| formula | space group | case | lab value | functional | remark | result |
|---|---|---|---|---|---|---|
| ordered LiBr$_{0.25}$Cl$_{0.75}$ | P-43m | - | - | r2SCAN meta-GGA | - | calculated least direct gap 6.19 eV |
| RbLaSe$_{2}$ | R-3m | point defect $\mathrm{As_{Se}}$ | - | r2SCAN meta-GGA | - | room-temperature width of the emission band 0.37 eV; defect's Huang-Rhys factor 25.0 |
| GaP (dopant: Be, doping density: 10^19/cm³, growth: 900 °C at anion share 0.5) | - | - | - | VASP (PBEsol with hybrid band edges) | in holes, at the solubility limit | log10 of the doping limit per cm³ 19.21 |
| zinc germanate | Imma | - | Zn2GeO4 (willemite, R-3): band gap 4.6 eV | r2SCAN meta-GGA | - | calculated band gap 1.9 eV |
| SmNiBi2 | I4/mmm | - | - | r2SCAN meta-GGA | - | volume 25 Å³ per atom |
| Ca$_{5}$Au$_{3}$ | I4/mcm | (112) surface | - | GGA-PBE | - | work function 2.8 eV |
| boron-doped diamond (C) with [B] = 10^18.8 cm⁻³ grown at 900 °C | - | - | - | VASP (PBEsol) | - | log10 of the holes per cm³ 17.50; log10 of the solubility per cm³ 18.80; supersaturation 0.00149 eV |
| PaReO$_{6}$ | Fd-3m | - | - | r2SCAN meta-GGA | - | volume 15 Å³ per atom |